Simulation summary

One triplet O2 molecule in low-density amorphous SiO₂ network (at one supercell's bottleneck, with a closest O–O contact of 3.19 Å and its centre 3.19 Å from the nearest atom of the empty host) was studied in rev-vdW-DF2 on r2SCAN+rVV10 geometries (remark: not checked against measurements; the glass is a bond-switching model; the search can miss sites where the gas takes an electron or reacts; what the saddle joins is unconfirmed; the top is approximate, as no saddle converged), where its energy barrier for permeation from the gas phase to the highest saddle point on the most favourable path through the glass equals -0.14 eV and its migration energy Em (deepest site to the peak of the lowest-barrier path across the glass) equals 0.10 eV.